{"formula": "bare m-HfO2(-111) surface", "case": "surface Hf atom (bonded to 6 O, and to Cl of the adsorbate; 1.4 Å below the adsorbate-free surface's top heavy atom; one of 4 alike) beside intact adsorbed HfCl4, coverage 0.76 per nm²", "xc": "HSE06 ΔSCF on r2SCAN+rVV10 geometries", "remark": "its lab check passed, but had no case like this; partly dissociated, with a bond stretched by over 18%; less sure for a transition metal in a compound", "Hf 4f7/2 binding energy shift relative to the substrate peak [eV]": 0.05}
{"formula": "α-cristobalite SiO2 (101) with silanol number αOH = 4.9 nm⁻² (single silanols)", "case": "Hf atom (in C6H19HfN4; bonded to 3 N, and to 2 O of the surface) of the adsorbed product of the step O-Hf(NEtMe)3* + N2H4 → O-Hf(NEtMe)2(NHNH2)* + HNEtMe (earlier: Hf(NEtMe)4 binds at O-H and loses NEtMe as HNEtMe), coverage 0.61 per nm²", "xc": "PBEsol ΔSCF on r2SCAN+rVV10 geometries", "remark": "not checked against measurements; the product may have lower forms; less sure for a transition metal in a compound", "Hf 4f7/2 XPS chemical shift vs. Hf bonded to 4 N in TEMAHf vapor [eV]": 0.97}